{"formula": "orthorhombic Ge6Mo2Ti", "sg": "C222, No. 21", "xc": "r2SCAN meta-GGA", "elastic constant (C11) [GPa]": 282, "elastic constant (C12) [GPa]": 70.3, "elastic constant (C13) [GPa]": 90.2, "elastic constant (C22) [GPa]": 289, "elastic constant (C23) [GPa]": 78.7, "elastic constant (C33) [GPa]": 387}
{"formula": "monoclinic C10H11BrO2", "sg": "P21, No. 4", "xc": "r2SCAN+rVV10", "nearest neighbours (C–H) [Å]": 1.09, "nearest neighbours (C–O) [Å]": 1.22, "nearest neighbours (C–C) [Å]": 1.34, "nearest neighbours (C–Br) [Å]": 1.88}
{"formula": "rhombohedral AlGa4Zn2", "sg": "R-3m, No. 166", "xc": "r2SCAN meta-GGA", "unscreened plasma energy of free electrons [eV]": 10.23, "lowest plasmon [eV]": 13.66, "plasmonic quality −ε1/ε2 at 633 nm": 3.2, "sunlight absorbed by an opaque piece [%]": 8, "daylight through a 10 nm film [%]": 10, "width of hyperbolic range [eV]": 0.00}
{"formula": "cubic Cl6LiLuRb2", "sg": "Fm-3m, No. 225", "xc": "r2SCAN+rVV10", "calculated band gap [eV]": 5.80}
{"formula": "Sr4GeTeBr2", "sg": "P2/m", "xc": "r2SCAN+rVV10", "distance to the next valence band [eV]": 0.46}
{"formula": "hexagonal GdScZn4", "sg": "P6/mmm, No. 191", "xc": "r2SCAN meta-GGA", "site moments (Gd) [μB]": 7.28, "site moments (Sc) [μB]": 0.08}
{"formula": "trigonal Ag2MgSn2Sr", "sg": "P-3m1, No. 164", "xc": "r2SCAN meta-GGA", "mean Bader basin volume (Sr) [Å³]": 21.1, "mean Bader basin volume (Mg) [Å³]": 6.8, "mean Bader basin volume (Ag) [Å³]": 26.4, "mean Bader basin volume (Sn) [Å³]": 33.7}
{"formula": "hexagonal HfIr6Si4", "sg": "P-6m2, No. 187", "xc": "r2SCAN meta-GGA", "mean Bader basin volume (Hf) [Å³]": 13.4, "mean Bader basin volume (Ir) [Å³]": 18.6, "mean Bader basin volume (Si) [Å³]": 8.2}
{"formula": "tetragonal Ba3Ge2", "sg": "P4/mbm, No. 127", "xc": "r2SCAN meta-GGA", "states at the Fermi level [per eV per atom]": 0.74}
{"formula": "triclinic Br5KRu", "sg": "P-1, No. 2", "xc": "r2SCAN+rVV10", "field gradient Vzz (K) [×10²¹ V/m²]": 0.74, "field gradient's asymmetry (K)": 0.21, "quadrupole coupling size (K) [MHz]": 1.08, "highest NQR line (K) [MHz]": 0.544}
{"formula": "tetragonal Br5Rb2Tl", "sg": "I4mm, No. 107", "xc": "r2SCAN+rVV10", "mean electron mass [electron masses]": 0.44}
{"formula": "Cs2TcOF5", "sg": "I4mm", "xc": "HSE06 hybrid DFT", "calculated least direct gap [eV]": 2.14}
{"formula": "trigonal BaLaSi2Zn2", "sg": "P-3m1, No. 164", "xc": "r2SCAN meta-GGA", "states at the Fermi level per eV per atom of its element (Ba 5d)": 1.11, "states at the Fermi level per eV per atom of its element (La 5d)": 1.32, "states at the Fermi level per eV per atom of its element (La 4f)": 0.070, "states at the Fermi level per eV per atom of its element (Zn 3d)": 0.010, "states at the Fermi level per eV per atom of its element (Si 3p)": 0.16}
{"formula": "orthorhombic In5Pd3Y2", "sg": "Cmc21, No. 36", "xc": "r2SCAN meta-GGA", "states at the Fermi level [per eV per atom]": 0.44}
{"formula": "rhombohedral BaBi2S6U", "sg": "R-3, No. 148", "xc": "r2SCAN+rVV10", "net moment [μB per atom]": 0.20}
{"formula": "rhombohedral Li6O6Po", "sg": "R-3m, No. 166", "xc": "r2SCAN meta-GGA", "volume [Å³ per atom]": 11.1}
{"formula": "Bi2MgTiO6", "sg": "P4mm", "xc": "r2SCAN meta-GGA", "mean Bader basin volume (Bi) [Å³]": 18.8, "mean Bader basin volume (Mg) [Å³]": 4.8, "mean Bader basin volume (Ti) [Å³]": 7.4, "mean Bader basin volume (O) [Å³]": 13.9}
{"formula": "tetragonal Mo4Nb5", "sg": "I4/mmm, No. 139", "xc": "r2SCAN meta-GGA", "mean Bader charge (Nb) [e]": 0.38, "mean Bader charge (Mo) [e]": -0.48}
{"formula": "tetragonal N4PuV4", "sg": "I4/m, No. 87", "xc": "r2SCAN meta-GGA", "calculated band gap with spin-orbit coupling [eV]": 0.00}
{"formula": "rhombohedral O12P3Ti2Zn", "sg": "R-3c, No. 167", "xc": "r2SCAN+U", "net moment [μB per atom]": 0.06}
{"formula": "monoclinic O5Ta2", "sg": "C2, No. 5", "xc": "r2SCAN meta-GGA", "distance to the next valence band [eV]": 0.86}
{"formula": "tetragonal Ca2GeNi4Sb3", "sg": "P-4m2, No. 115", "case": "121Sb Mössbauer parameters", "xc": "r2SCAN meta-GGA", "mean isomer shift against InSb [mm/s]": 1.78}
{"formula": "orthorhombic AsLa2Pt8", "sg": "Amm2, No. 38", "xc": "r2SCAN meta-GGA", "electrons per atom (filled shells, La 5d)": 2.0, "band centre from the Fermi level (filled shells, La 5d) [eV]": -3.38, "electrons per atom (filled shells, La 4f)": 0.2, "band centre from the Fermi level (filled shells, La 4f) [eV]": -2.33, "electrons per atom (filled shells, Pt 5d)": 8.9, "band centre from the Fermi level (filled shells, Pt 5d) [eV]": -3.44}
{"formula": "orthorhombic AuLa2Ni", "sg": "Pmc21, No. 26", "xc": "r2SCAN meta-GGA", "states at Fermi level with spin-orbit coupling [per eV per atom]": 0.91}
{"formula": "trigonal KO6Se2Tl3", "sg": "P-3m1, No. 164", "xc": "r2SCAN meta-GGA", "calculated least direct gap with spin-orbit coupling [eV]": 3.49}
{"formula": "NaPtPuO6", "sg": "P-31c", "xc": "r2SCAN meta-GGA", "net moment [μB per atom]": 0.11}
{"formula": "Ba2Al3Si", "sg": "Pmm2", "xc": "r2SCAN meta-GGA", "energy of formation [eV per atom]": -0.37}
{"formula": "rhombohedral Cl6Cu2MnPb", "sg": "R-3, No. 148", "xc": "HSE06 hybrid DFT", "calculated band gap [eV]": 3.71}
{"formula": "La4Ag2S", "sg": "C2/m", "xc": "r2SCAN meta-GGA", "elastic constant (C11) [GPa]": 59.1, "elastic constant (C12) [GPa]": 38.9, "elastic constant (C13) [GPa]": 41.3, "elastic constant (C22) [GPa]": 73.8, "elastic constant (C23) [GPa]": 40.2, "elastic constant (C33) [GPa]": 78.8}
{"formula": "Ba4YSn3O12", "sg": "Im-3m", "xc": "r2SCAN meta-GGA", "bulk modulus [GPa]": 144}
{"formula": "orthorhombic GaCmO3", "sg": "Pnma, No. 62", "xc": "r2SCAN meta-GGA", "electron density of states mass [m_e]": 0.39, "effective density of conduction states at 300 K [per cm³]": 6.2e+18, "distance to the next conduction band of its spin [eV]": 0.69, "hole mass [m_e]": 6.6, "hole density of states mass [m_e]": 14, "effective density of valence states at 300 K [per cm³]": 1.3e+21}
{"formula": "C6H16N2O7P2Zn", "sg": "P-1", "xc": "r2SCAN+rVV10", "electrons per atom (filled shells, N 2p)": 3.3, "band centre from the valence band top (filled shells, N 2p) [eV]": -6.84, "electrons per atom (filled shells, H 1s)": 0.6, "band centre from the valence band top (filled shells, H 1s) [eV]": -5.57, "electrons per atom (filled shells, Zn 3d)": 9.9, "band centre from the valence band top (filled shells, Zn 3d) [eV]": -3.90}